Computed values

| crystal | case | method | remark | defect level (+2/0) above E_V of 4H-SiC [eV] | +2/0 ionization level below the CBM of 4H-SiC [eV] | trap energy E_T − E_V for the +2/0 transition, with respect to the a-SiO2 valence band [eV] | separation between the amorphous SiO2 conduction-band edge and the +2/0 trap level, E_C − E_t [eV] | defect level (+1/0) above E_V of 4H-SiC [eV] | +1/0 ionization level below the CBM of 4H-SiC [eV] |
|---|---|---|---|---|---|---|---|---|---|
| O vacancy near the interface of nitrided SiO2 on 4H-SiC(11-20) | 5.3 Å into the amorphous SiO2 from interface 1, at a site bonded to 2 Si | DFT-HSE06 | one site in one model; one charge is only metastable; this method missed its lab check | -0.38 | 3.51 | 2.18 | 5.29 | -0.88 | 4.02 |